{"compound": "rhombohedral CuNiCl6", "space_group": "R-3", "method": "r²SCAN", "density of states N(E) averaged over approximately EF ± 0.2 eV [states/eV per atom]": 0.951}